Computed values

surface obtained by adding 2.2 Br atoms per nm² to bare Al(110), recoil ejection of AlBr from the surface, whole AlBr group kicked along the outward surface normal, 7 Al–Al bonds to the surface, group's Al atom 2.31 Å below the topmost atom, 0.90 nm² cell, 0 K by r2SCAN molecular dynamics (remark: not checked against measurements) -> estimated outward translational kinetic energy of emitted AlBr far from the surface, given a recoil of 2.786 eV 0.07 eV, estimated outward translational kinetic energy of emitted AlBr far from the surface, given a recoil of 2.963 eV 0.24 eV, estimated outward translational kinetic energy of emitted AlBr far from the surface, given a recoil of 3.71 eV 0.98 eV